Calculated properties

## amorphous-phase InGaZnO4, Zn atom (bonded to 4 O at 1.86 to 2.12 Å), no defects, quench #1
r2SCAN with semicore states results
remark: such values missed their lab check; a learned potential made the glass
C_Q(⁶⁷Zn): -26.9 MHz

## amorphous mixed oxide of indium, gallium and zinc in the atomic proportions 1:1:2, Zn atom (bonded to 4 O; 2.30 Å from the defect) at interstitial H (charge +1; as a hydroxyl; nearest metals Zn at 2.3 Å, Zn at 2.5 Å, Ga at 2.5 Å, In at 2.9 Å and Ga at 3.0 Å)
LAK on r2SCAN geometries results
remark: such values missed their lab check; a learned potential made the glass; the sign means little, as η is near 1
C_Q(⁶⁷Zn): 12.7 MHz

## amorphous mixed oxide of indium, gallium and zinc in the atomic proportions 4:2:3, Zn atom (neighbours O at 1.93, 1.98, 2.17 and 2.37 Å; H at 1.70 Å; nearest metal Zn at 2.61 Å; 1.7 Å from the defect) at an O vacancy holding one H (charge +1; as H on metal; the missing O was bonded to 1 In, 1 Ga and 2 Zn; nearest metals Zn at 1.9 Å, Zn at 2.0 Å, Ga at 2.9 Å, Ga at 3.0 Å and In at 3.7 Å)
HSE06 on r2SCAN geometries results
remark: such values missed their lab check; a learned potential made the glass; includes a lasting rearrangement of the glass; the sign means little, as η is near 1
C_Q(⁶⁷Zn): -18.6 MHz
quadrupolar asymmetry parameter η_Q: 0.97

## a-In-Zn-O (cation ratio In:Zn = 1:5), Zn atom (with a share of the trapped electrons; neighbours O at 1.91, 1.98 and 2.00 Å; nearest metal Zn at 2.46 Å; 4.1 Å from the defect) at interstitial H (charge -1; as a hydroxyl; nearest metals Zn at 2.4 Å, Zn at 2.5 Å, Zn at 2.5 Å, Zn at 2.5 Å and Zn at 2.6 Å)
HSE06 on r2SCAN geometries results
remark: such values missed their lab check; a learned potential made the glass; it may ionize in a larger cell; metals trap two of the electrons, and in HSE06 such forms are almost never as stable as charge +1; the sign means little, as η is near 1
C_Q(⁶⁷Zn): -15.5 MHz
quadrupolar asymmetry parameter η_Q: 0.85

## a-In-Zn-O (cation ratio In:Zn = 1:3), Zn atom (bonded to 5 O; 3.60 Å from the defect) at an O vacancy holding one H (charge +1; as H on metal; the missing O was bonded to 1 In and 3 Zn; nearest metals Zn at 1.9 Å, In at 2.1 Å, Zn at 2.3 Å, Zn at 2.8 Å and Zn at 3.2 Å)
DFT (r2SCAN) results
remark: such values missed their lab check; a learned potential made the glass
C_Q(⁶⁷Zn): 13.0 MHz
quadrupolar asymmetry parameter η_Q: 0.38

## amorphous mixed oxide of indium, gallium and zinc in the atomic proportions 1:1:4, Zn atom (bonded to 4 O; 3.27 Å from the defect) at an O vacancy holding two H (charge +2; as one H on metal and a hydroxyl; the missing O was bonded to 1 Ga and 2 Zn; nearest metals Ga at 1.8 Å, Zn at 1.9 Å, Zn at 2.9 Å, Ga at 3.3 Å and Zn at 3.4 Å)
LAK on r2SCAN geometries results
remark: such values missed their lab check; a learned potential made the glass
C_Q(⁶⁷Zn): 26.6 MHz

## amorphous mixed oxide of indium, gallium and zinc in the atomic proportions 1:3:6, Zn atom (bonded to 5 O; to 6 O without the defect; 3.47 Å from the defect) at an O vacancy holding one H (charge +1; as H on metal; the missing O was bonded to 2 In, 1 Ga and 1 Zn; nearest metals In at 1.8 Å, Zn at 2.2 Å, Ga at 2.2 Å, In at 2.5 Å and Zn at 3.4 Å)
LAK on r2SCAN geometries results
remark: such values missed their lab check; a learned potential made the glass; includes a lasting rearrangement of the glass
C_Q(⁶⁷Zn): -22.3 MHz

## amorphous Ga-Zn oxide (Ga:Zn = 1:1), Zn atom (bonded to 4 O at 1.89 to 2.46 Å), defect-free, quenched sample 1
LAK on r2SCAN geometries results
remark: such values missed their lab check; a learned potential made the glass
C_Q(⁶⁷Zn): 44.2 MHz

## amorphous mixed oxide of indium, gallium and zinc in the atomic proportions 5:1:6, Zn atom (bonded to 4 O; 3.98 Å from the defect) at interstitial H (charge +1; as a hydroxyl; nearest metals Zn at 2.5 Å, Zn at 2.6 Å, In at 2.7 Å, In at 3.0 Å and Zn at 3.3 Å)
LAK on r2SCAN geometries results
remark: such values missed their lab check; a learned potential made the glass
C_Q(⁶⁷Zn): -18.7 MHz

## amorphous mixed oxide of indium, gallium and zinc in the atomic proportions 2:1:2, Zn atom (bonded to 4 O; 3.64 Å from the defect) at interstitial H (charge +1; as a hydroxyl; nearest metals Ga at 2.4 Å, In at 2.4 Å, In at 2.7 Å, Zn at 2.8 Å and Zn at 3.0 Å)
DFT (r2SCAN) results
remark: such values missed their lab check; a learned potential made the glass
C_Q(⁶⁷Zn): -18.9 MHz
quadrupolar asymmetry parameter η_Q: 0.63

## amorphous mixed oxide of indium, gallium and zinc in the atomic proportions 2:1:1, Zn atom (bonded to 6 O; to 4 O without the defect; 3.79 Å from the defect) at an O vacancy (charge +2; the missing O was bonded to 3 In and 1 Zn; nearest metals In at 2.4 Å, Zn at 2.5 Å, In at 2.6 Å, In at 2.6 Å and In at 3.4 Å)
HSE06 on r2SCAN geometries results
remark: such values missed their lab check; a learned potential made the glass
C_Q(⁶⁷Zn): 17.4 MHz